first intermediate in the aqueous cleavage of the Ti-N bond of TiF3-NHTi(OH)3 (a cluster model of the oxidised surface of a nitride of Ti) by H2O2 (keeping its O-O bond), 3 further explicit waters, etchant at 1 mol/L, a path on which the metal first binds the new group; at this point: with the bond whole and a new group other than water on the metal | B3LYP-D4/C-PCM | Ti–N distance to the leaving group: 2.147 angstrom
4H-SiC (P63mc), P on C's site next to Sc on Si's site, 4H polytype, charge +1, spin 1/2, on the quasi-cubic site of C and the quasi-cubic site of Si, about Cs symmetry, nucleus: Si with 4 C at 1.86 to 1.88 Å, 1.86 Å from the atom with the most spin, mean of 2 alike | PBEsol on HSE06 geometries | Voronoi spin population of the atom: 0.006 electrons
Gd–Ti co-doped polar o-phase Hf0.5Zr0.5O2 (Pca2_1) with Gd on 6.25% and Ti on 3.12% of cation sites, compensated by vacancies on 1.56% of O sites, unstressed, one Zr15Hf14Gd2TiO63 special quasi-random structure, single-domain, long axis labelled 1, positive 3 along the polarization relative to the fluorite parent phase | r²SCAN+rVV10 (remark: functionals disagree widely) | frozen-ion piezoelectric stress coefficient e33: 0.59 C m⁻² | internal-strain term of e33: -1.80 C m⁻²
reaction HI* → H* + I* on Al/Rh-terminated RhAl(110) precovered with 4.9 I per nm², supercell area of 1.01 nm² | optB88-vdW//rev-vdW-DF2 (remark: the same calculation in rev-vdW-DF2 missed its lab check on clean surfaces' barriers; an adsorbed state may be short-lived; a lower path, on which other bonds change too, may exist) | transition-state energy relative to the adsorbed reactant: 0.41 eV
single Co adatom on bare α-quartz SiO2(0001), closed by siloxane bridges | transition-state theory on rev-vdW-DF2 with r²SCAN+rVV10's prefactor (remark: the same calculation in r2SCAN+rVV10 missed its lab check on barriers; the search for paths was incomplete; the saddle is unconfirmed; only a scale, as the barrier is under 3 kT) | surface-diffusion hop rate per path, second-lowest-barrier direction, 100 °C: 2.4e+11 s⁻¹ | surface-diffusion hop rate per path, second-lowest-barrier direction, 250 °C: 5.3e+11 s⁻¹ | surface-diffusion hop rate per path, second-lowest-barrier direction, 400 °C: 8.1e+11 s⁻¹
formation of [Ba(HO2)(H2O)8]⁺ from [Ba(H2O)9]²⁺ and HO2⁻ with release of H2O in aqueous solution, ligand, in any protonation state: peroxide | r²SCAN-D4/SMD//B3LYP-D4 with no outer waters (remark: the same calculation in ωB97M-V/SMD missed its lab check; the method's mean absolute error on like measurements is 10.1 log units) | log K for binding at 25 °C: 6.6
luzonite Ga0.75Al0.25As (P-43m), Ta substitutional on Ga, chemically ordered alloy | DFT (r2SCAN) (remark: the spin is unsure) | number of unpaired spins in charge state +2: 0.0 | number of unpaired spins in charge state +1: 1 | number of unpaired spins in charge state 0: 2 | on-site magnetic moment of Ta in the +1 charge state, integrated over the PAW sphere: 0.64 Bohr magnetons | on-site magnetic moment of Ta in the 0 charge state, integrated over the PAW sphere: 1.19 Bohr magnetons
amorphous Ga-Zn mixed oxide with a molar Ga-to-Zn ratio of 5:1, O atom (bonded to 3 Ga; 3.50 Å from the defect) at an O vacancy (charge +2; the missing O was bonded to 3 Ga; nearest metals Ga at 2.2 Å, Ga at 2.5 Å, Ga at 2.6 Å, Ga at 3.1 Å and Zn at 3.1 Å) | DFT (r2SCAN) (remark: not checked against measurements; a learned potential made the glass; without the cell's charged background, about 0.2 eV higher per unit of positive charge; with the core hole its sign may differ) | initial-state contribution to the O 1s binding energy shift from the average over O atoms in the defect-free film: 0.04 eV | defect-induced initial-state shift in the O 1s binding energy of the same atom: 0.39 eV